Simulation summary

r2SCAN+rVV10 gives cubic antiperovskite Ca3SbN a net magnetic moment of 0.0 μB per atom.
r2SCAN+U predicts that Mn3Cr(PO4)4 (P1) has a net magnetic moment of 0.0 μB per atom.
r2SCAN+rVV10 gives CuSb (P63/mmc, #194) a net magnetic moment of 0.0 μB per atom.
r2SCAN+U+rVV10 predicts that CsMoBr6 (R-3m, #166) (remark: the magnetic order is undecided) has a net magnetic moment of 0.1 μB per atom.
HSE06+D3 gives Sr(SH)I (Pnma, #62) a net magnetic moment of 0.0 μB per atom.
DFT-r2SCAN gives ordered Ba1.5Sr1.5SbN (P63/mmc, #194) a net magnetic moment of 0.0 μB per atom.
r2SCAN+rVV10 gives RbAg2AsS4 (I222) a net magnetic moment of 0.0 μB per atom.
DFT-r2SCAN gives In2F3 (C2/m) a net magnetic moment of 0.0 μB per atom.
DFT-r2SCAN gives Rb2Li2SiO4 (P-1, #2) a net magnetic moment of 0.0 μB per atom.
DFT-r2SCAN gives GaTiTaO6 (P42nm, #102) a net magnetic moment of 0.0 μB per atom.
DFT-r2SCAN predicts that Nb4GaGeC2 (P-6m2, #187) has a net magnetic moment of 0.0 μB per atom.
DFT-PBEsol predicts that Sc4Se3S2 (C2/m, #12) has a net magnetic moment of 0.0 μB per atom.